Computed values

When a C atom (bonded to 2 H, N and C; one of 2 alike) of intact adsorbed SiMe3(NEt2) on O-precovered Ru(0001) (0.25 ML, hcp sites, 2×2) (adsorbate coverage of 0.99 per nm²) is calculated with r2SCAN+rVV10, the bonded C–H distance is 1.10 Å, the bonded C–N distance is 1.46 Å, the r(C-C) is 1.52 Å and the height z (z = 0 at the top heavy atom of the adsorbate-free surface) is 2.4 Å.